{"compound": "trigonal InRu2O6", "space_group": "No. 150", "method": "r²SCAN", "mean atomic volume [Å³ per atom]": 11.0}
{"compound": "Tl2Nb3S6", "space_group": "R32", "method": "r²SCAN, for its lowest face", "specific surface energy [J m⁻²]": 0.11, "work function [eV]": 3.43}
{"compound": "tetragonal TiTaN", "space_group": "No. 129", "method": "r²SCAN+rVV10", "density [g/cm^3]": 10.69, "energy relative to the most stable decomposition products [meV per atom]": 59, "E_coh per atom [eV atom⁻¹]": 7.29, "density of states at the Fermi level [per eV per atom]": 0.40}
{"compound": "monoclinic Ta2Cr2C3", "space_group": "No. 12", "method": "r²SCAN", "density [g/cm^3]": 10.76, "energy relative to the most stable decomposition products [meV per atom]": -1, "E_coh per atom [eV atom⁻¹]": 6.93, "density of states at the Fermi level [per eV per atom]": 0.35}
{"compound": "rhombohedral Sc2Fe3Ir", "space_group": "No. 166", "method": "r²SCAN", "magnetic moment per atom [Bohr magnetons per atom]": 1.10}
{"compound": "tetragonal YTaGe", "space_group": "No. 129", "method": "r²SCAN+rVV10", "ΔHf [eV atom⁻¹]": -0.71}
{"compound": "sulvanite Cu3NbTe4", "space_group": "No. 215", "system": "(311) surface", "method": "r²SCAN+rVV10", "remark": "may be polar", "surface energy [J m⁻²]": 0.71}
{"compound": "pyrite-type CdS2", "space_group": "No. 205", "method": "DD-r²SCANH with spin-orbit coupling", "computed Eg [eV]": 2.53}
{"compound": "orthorhombic Cd2TiO4", "space_group": "No. 55", "method": "a fit to the RPA's screening (on r²SCAN's bands)", "inverse screening length [Å⁻¹]": 1.43}
{"compound": "triclinic Cu16In8GaAl7Se16S16", "space_group": "No. 1", "method": "r²SCANh", "mean atomic volume [Å³ per atom]": 21.3}
{"compound": "rhombohedral BaEu7Er8Te16", "space_group": "No. 166", "method": "r²SCAN+rVV10", "remark": "4f moments left out; the magnetic order is undecided", "highest magnetic moment on any atom [μB]": 6.91, "magnetization [T]": 0.08, "abs(P(EF)) [%]": 0.00, "ferromagnetic stabilization energy relative to the lowest competing magnetic order [meV per magnetic atom]": -1}
{"compound": "triclinic Fe2GeO5", "space_group": "No. 2", "method": "HSE06", "computed min. direct gap [eV]": 3.25}
{"compound": "orthorhombic Ca5Sb2Te2", "space_group": "No. 64", "method": "HSE06", "computed min. direct gap [eV]": 1.31}
{"compound": "Fe6GaB2", "space_group": "Immm", "system": "interstitial C", "method": "r²SCAN", "C binding energy (one added atom) [eV]": -1.28, "excess volume of the cell with one added C atom over the pristine cell [Å^3]": 5.9, "net cell magnetic moment change ΔM for one added C atom [μB]": -1.32}
{"compound": "HfZr2Si2", "space_group": "P4/mbm", "system": "(310) surface, slab: large", "method": "r²SCAN", "E_ads(F) from r2SCAN [eV]": -3.222}
{"compound": "AlSb2Se2Cl4", "space_group": "P-1", "system": "(101) surface, slab: large", "method": "r²SCAN+rVV10", "CO adsorption energy E_ads from the exchange-correlation functional used in this trial [eV]": -0.23}
{"compound": "pyrochlore Y2Ti2O7", "method": "HSE06", "computed min. direct gap [eV]": 4.53}
{"compound": "orthorhombic Y3CuGe2", "space_group": "No. 62", "system": "(101) surface", "method": "r²SCAN+rVV10", "work function Φ [eV]": 3.00}
{"compound": "rhodonite (MnSiO3)", "space_group": "P-1", "system": "(01-1) surface", "method": "r²SCAN+U", "ionization potential [eV]": 5.90}
{"compound": "monoclinic Cu2HgSnTeSe3", "space_group": "No. 8", "method": "r²SCAN+rVV10", "magnetic moment per atom [Bohr magnetons per atom]": 0.00}
{"compound": "VFe14Ge", "space_group": "Pm-3m", "system": "(110) surface, slab: large", "method": "RPBE", "C adsorption energy (RPBE) [eV]": 1.03, "O adsorption energy (RPBE) [eV]": -1.20, "DFT-RPBE ΔΔE_ads(C − O) [eV]": 2.22}
{"compound": "tetragonal Ti2Sn3O10", "space_group": "No. 113", "method": "r²SCAN", "ΔHf [eV atom⁻¹]": -2.43}
{"compound": "monoclinic RbAu2Sb2", "space_group": "No. 12", "system": "(31-1) surface", "method": "r²SCAN+rVV10", "work function Φ [eV]": 3.85}
{"compound": "triclinic NaLa(SO4)2", "space_group": "No. 2", "system": "P_S", "method": "the study of a defect (r²SCAN, against HSE06's band edges, with one trapped carrier's self-interaction removed)", "E_f(defect) at EF = (EV + EC)/2 for the most favorable chemical potentials [eV]": -0.72}
{"compound": "rhombohedral Y4AlSe2", "space_group": "No. 166", "method": "r²SCAN", "ΔHf [eV atom⁻¹]": -1.22}
{"compound": "Cs2SiP2", "space_group": "Ibam", "method": "DD-RSH-CAM with spin-orbit coupling", "computed Eg [eV]": 2.54}
{"compound": "monoclinic YAl3N4", "space_group": "No. 8", "system": "Mg_Al", "method": "r²SCAN, against HSE06's band edges", "donor ionisation energy (EC − ED) [eV]": 2.80, "acceptor level above the VBM [eV]": 0.91, "ionisation energy of the defect's deepest level with respect to the closer band edge [eV]": 0.91}
{"compound": "tetragonal CaAl2SiN4", "space_group": "No. 121", "method": "r²SCAN", "conduction-band effective mass [m_e]": 0.38}
{"compound": "monoclinic Sc6Te2Se", "space_group": "No. 12", "method": "r²SCAN+rVV10", "mean atomic volume [Å³ per atom]": 22.5}
{"compound": "Ti2NbO6", "space_group": "P42/mnm", "system": "neutral O vacancy, O-rich", "method": "r²SCAN", "E_form [eV]": 5.91}
{"compound": "cubic Co2GaSn", "space_group": "No. 225", "system": "(210) surface", "method": "r²SCAN", "surface energy [J m⁻²]": 1.31}
{"compound": "C15 Laves phase BaPd2", "method": "r²SCAN", "density [g/cm^3]": 9.03, "energy relative to the most stable decomposition products [meV per atom]": -73, "E_coh per atom [eV atom⁻¹]": 4.06, "density of states at the Fermi level [per eV per atom]": 0.19}